| formula | symmetry | system | method | remark | result |
|---|---|---|---|---|---|
| tetragonal Ag<sub>2</sub>HgI<sub>4</sub> | - | n-type carriers | r2SCAN with spin–orbit coupling | - | Seebeck coefficient (1e+18 cm⁻³ doping, 300 K) -319 uV/K; Seebeck coefficient (1e+19 cm⁻³ doping, 300 K) -141 uV/K; Seebeck coefficient (1e+20 cm⁻³ doping, 300 K) -45 uV/K; Seebeck coefficient (1e+21 cm⁻³ doping, 300 K) -29 uV/K |
| cubic RhAsTe | No. 198 | mobile holes (h⁺) | HSE06 with spin–orbit coupling | - | Seebeck coefficient (1e+18 cm⁻³ doping, 300 K) 502 uV/K; Seebeck coefficient (1e+19 cm⁻³ doping, 300 K) 308 uV/K; Seebeck coefficient (1e+20 cm⁻³ doping, 300 K) 146 uV/K; Seebeck coefficient (1e+21 cm⁻³ doping, 300 K) 50 uV/K |
| teepleite (Na<sub>2</sub>[B(OH)<sub>4</sub>]Cl) | - | mobile holes (h⁺) | HSE06 with spin–orbit coupling | - | Seebeck coefficient (1e+18 cm⁻³ doping, 300 K) 726 uV/K; Seebeck coefficient (1e+19 cm⁻³ doping, 300 K) 528 uV/K; Seebeck coefficient (1e+20 cm⁻³ doping, 300 K) 330 uV/K; Seebeck coefficient (1e+21 cm⁻³ doping, 300 K) 143 uV/K |
| BaMgSi | Pnma | electrons | r2SCAN with spin–orbit coupling | The undoped crystal's own electrons and holes change the coefficient by 10 μV/K or more up to 10¹⁸ per cm³ at 300 K, up to 10¹⁹ at 600 K and up to 10²⁰ at 900 K, and the second set's often at heavier doping and lower temperature too. Those values, of which some even have their sign reversed, hang on the gap, and on giving electrons and holes the same relaxation time. r2SCAN usually makes a gap too narrow. HSE06 gives these bands a gap of 0.37 eV | Seebeck coefficient (1e+18 cm⁻³ doping, 300 K) -420 uV/K; Seebeck coefficient (1e+19 cm⁻³ doping, 300 K) -279 uV/K; Seebeck coefficient (1e+20 cm⁻³ doping, 300 K) -107 uV/K; Seebeck coefficient (1e+21 cm⁻³ doping, 300 K) -37 uV/K |
| orthorhombic Cu<sub>2</sub>HgSiSe<sub>2</sub>S<sub>2</sub> | No. 42 | n-type carriers | r2SCAN with spin–orbit coupling | The undoped crystal's own electrons and holes change the coefficient by 10 μV/K or more up to 10¹⁸ per cm³ at 600 K and up to 10¹⁹ at 900 K, and the second set's often at heavier doping and lower temperature too. Those values hang on the gap, and on giving electrons and holes the same relaxation time. r2SCAN usually makes a gap too narrow. HSE06 gives these bands a gap of 1.30 eV | Seebeck coefficient (1e+18 cm⁻³ doping, 300 K) -261 uV/K; Seebeck coefficient (1e+19 cm⁻³ doping, 300 K) -103 uV/K; Seebeck coefficient (1e+20 cm⁻³ doping, 300 K) -56 uV/K |
| C12H12Br2CdN2O2 | P-1 | electrons | HSE06 with spin–orbit coupling | - | Seebeck coefficient (1e+18 cm⁻³ doping, 300 K) -604 uV/K; Seebeck coefficient (1e+19 cm⁻³ doping, 300 K) -407 uV/K; Seebeck coefficient (1e+20 cm⁻³ doping, 300 K) -217 uV/K; Seebeck coefficient (1e+21 cm⁻³ doping, 300 K) -54 uV/K |
| rhombohedral ordered HgTe<sub>0.8</sub>Se<sub>0.2</sub> | No. 160 | mobile holes (h⁺) | HSE06 with spin–orbit coupling | - | Seebeck coefficient (1e+18 cm⁻³ doping, 300 K) 24 uV/K; Seebeck coefficient (1e+19 cm⁻³ doping, 300 K) 115 uV/K; Seebeck coefficient (1e+20 cm⁻³ doping, 300 K) 63 uV/K |
| melilite-type Ho<sub>2</sub>Be<sub>2</sub>SiO<sub>7</sub> | - | mobile holes (h⁺) | r2SCAN with spin–orbit coupling | The holes are so heavy that they may hop rather than move in bands, which the calculation assumes | Seebeck coefficient (1e+18 cm⁻³ doping, 300 K) 779 uV/K; Seebeck coefficient (1e+19 cm⁻³ doping, 300 K) 581 uV/K; Seebeck coefficient (1e+20 cm⁻³ doping, 300 K) 384 uV/K; Seebeck coefficient (1e+21 cm⁻³ doping, 300 K) 195 uV/K |
| tetragonal La<sub>2</sub>Zr<sub>2</sub>O<sub>5</sub>S<sub>2</sub> | No. 139 | mobile holes (h⁺) | r2SCAN with spin–orbit coupling | - | Seebeck coefficient (1e+18 cm⁻³ doping, 300 K) 514 uV/K; Seebeck coefficient (1e+19 cm⁻³ doping, 300 K) 318 uV/K; Seebeck coefficient (1e+20 cm⁻³ doping, 300 K) 145 uV/K; Seebeck coefficient (1e+21 cm⁻³ doping, 300 K) 48 uV/K |
| hexagonal Na<sub>2</sub>OsO<sub>4</sub> | No. 189 | n-type carriers | HSE06 with spin–orbit coupling | The electrons are so heavy that they may hop rather than move in bands, which the calculation assumes | Seebeck coefficient (1e+18 cm⁻³ doping, 300 K) -777 uV/K; Seebeck coefficient (1e+19 cm⁻³ doping, 300 K) -578 uV/K; Seebeck coefficient (1e+20 cm⁻³ doping, 300 K) -380 uV/K; Seebeck coefficient (1e+21 cm⁻³ doping, 300 K) -182 uV/K |
| KAlMo2O8 | P-3m1 | holes | r2SCAN with spin–orbit coupling | - | Seebeck coefficient (1e+18 cm⁻³ doping, 300 K) 677 uV/K; Seebeck coefficient (1e+19 cm⁻³ doping, 300 K) 479 uV/K; Seebeck coefficient (1e+20 cm⁻³ doping, 300 K) 284 uV/K; Seebeck coefficient (1e+21 cm⁻³ doping, 300 K) 124 uV/K |
| monoclinic Mg<sub>2</sub>Pt<sub>3</sub>O<sub>8</sub> | No. 12 | mobile holes (h⁺) | HSE06 with spin–orbit coupling | - | Seebeck coefficient (1e+18 cm⁻³ doping, 300 K) 642 uV/K; Seebeck coefficient (1e+19 cm⁻³ doping, 300 K) 445 uV/K; Seebeck coefficient (1e+20 cm⁻³ doping, 300 K) 255 uV/K; Seebeck coefficient (1e+21 cm⁻³ doping, 300 K) 90 uV/K |
| tetragonal WO<sub>3</sub> | No. 113 | n-type carriers | HSE06 with spin–orbit coupling | - | Seebeck coefficient (1e+18 cm⁻³ doping, 300 K) -491 uV/K; Seebeck coefficient (1e+19 cm⁻³ doping, 300 K) -298 uV/K; Seebeck coefficient (1e+20 cm⁻³ doping, 300 K) -133 uV/K; Seebeck coefficient (1e+21 cm⁻³ doping, 300 K) -20 uV/K |
| HfNBr | Pmmn | holes | r2SCAN with spin–orbit coupling | - | Seebeck coefficient (1e+18 cm⁻³ doping, 300 K) 511 uV/K; Seebeck coefficient (1e+19 cm⁻³ doping, 300 K) 313 uV/K; Seebeck coefficient (1e+20 cm⁻³ doping, 300 K) 121 uV/K; Seebeck coefficient (1e+21 cm⁻³ doping, 300 K) 16 uV/K |
| monoclinic Mg<sub>3</sub>HfTi<sub>2</sub>N<sub>6</sub> | No. 12 | n-type carriers | r2SCAN with spin–orbit coupling | The undoped crystal's own electrons and holes change the coefficient by 10 μV/K or more up to 10¹⁸ per cm³ at 900 K, and the second set's often at heavier doping and lower temperature too. Those values hang on the gap, and on giving electrons and holes the same relaxation time. r2SCAN usually makes a gap too narrow. HSE06 gives these bands a gap of 1.49 eV | Seebeck coefficient (1e+18 cm⁻³ doping, 300 K) -513 uV/K; Seebeck coefficient (1e+19 cm⁻³ doping, 300 K) -319 uV/K; Seebeck coefficient (1e+20 cm⁻³ doping, 300 K) -145 uV/K; Seebeck coefficient (1e+21 cm⁻³ doping, 300 K) -40 uV/K |
| orthorhombic PbSn<sub>3</sub>Te<sub>4</sub> | No. 65 | n-type carriers | HSE06 with spin–orbit coupling | - | Seebeck coefficient (1e+18 cm⁻³ doping, 300 K) -47 uV/K; Seebeck coefficient (1e+19 cm⁻³ doping, 300 K) -98 uV/K; Seebeck coefficient (1e+20 cm⁻³ doping, 300 K) -70 uV/K |